First-principles data

Task: estimate the r2SCAN+D3(BJ) result for C2CuN2Se2 (C2/m) (at 0.5 GPa).
Answer: spin polarization ratio near the Fermi energy -13.43 %

Task: estimate the AM05 result for Ni2Cu3 (Immm) (+1% biaxial strain in the (100) plane) (remark: doubtful).
Answer: spin polarization ratio near the Fermi energy -21.37 %

Task: estimate the r²SCAN result for AcMnTeO6 (P-31c, no. 163).
Answer: spin polarization ratio near the Fermi energy 100 %, maximum spin magnetic moment on a single atom 3.759 Bohr magnetons and energy relative to the P312 ordering -0.486 meV atom⁻¹

Task: estimate the r²SCAN result for NbCu7 (Fm-3m, no. 225) ((001) plane strained biaxially by -1.6%).
Answer: spin polarization ratio near the Fermi energy 36.27 %